Simulation summary

Sr$_2$Ca$_2$Bi$_2$O [I4/mmm]
functional: r2SCAN
remark: no self-trapped carrier was found
stabilisation energy of the self-trapped hole relative to the delocalised hole: 0.00 eV

AgZn$_2$InTe$_4$ [I$\bar{4}$]
functional: r2SCAN
remark: no self-trapped carrier was found
stabilisation energy of the self-trapped hole relative to the delocalised hole: 0.00 eV

ZrOTe [P4/nmm]
functional: r2SCAN+rVV10
remark: no self-trapped carrier was found
stabilisation energy of the self-trapped hole relative to the delocalised hole: 0.00 eV

Ca$_4$ZnO$_5$ [C2/m]
functional: r2SCAN
stabilisation energy of the self-trapped hole relative to the delocalised hole: 0.55 eV
hole polaron level depth (ε$_{pol}$ − E$_{VBM}$): 1.57 eV

Cd3TeS2 [Fdd2]
functional: r2SCAN
remark: no self-trapped carrier was found
stabilisation energy of the self-trapped hole relative to the delocalised hole: 0.00 eV

In$_2$GeTe [I$\bar{4}$2d]
functional: r2SCAN+rVV10
remark: no self-trapped carrier was found
stabilisation energy of the self-trapped hole relative to the delocalised hole: 0.00 eV

BaMg$_2$O$_3$ [Cmc2$_1$]
functional: r2SCAN
stabilisation energy of the self-trapped hole relative to the delocalised hole: 0.547 eV
hole polaron level depth (ε$_{pol}$ − E$_{VBM}$): 1.48 eV

rutile titanium dioxide
functional: r2SCAN+rVV10
remark: no self-trapped carrier was found
stabilisation energy of the self-trapped hole relative to the delocalised hole: 0.00 eV

RaLaAuS$_3$ [Cmcm]
functional: r2SCAN+rVV10
remark: no self-trapped carrier was found
stabilisation energy of the self-trapped hole relative to the delocalised hole: 0.00 eV

CuZn$_3$InS$_5$ [P1]
functional: r2SCAN
remark: no self-trapped carrier was found
stabilisation energy of the self-trapped hole relative to the delocalised hole: 0.00 eV

Al$_2$BiP [P$\bar{4}$m2]
functional: r2SCAN
remark: no self-trapped carrier was found
stabilisation energy of the self-trapped hole relative to the delocalised hole: 0.00 eV

Sc$_4$In$_2$O$_9$ [P$\bar{3}$c1]
functional: r2SCAN
stabilisation energy of the self-trapped hole relative to the delocalised hole: 0.44 eV
hole polaron level depth (ε$_{pol}$ − E$_{VBM}$): 1.40 eV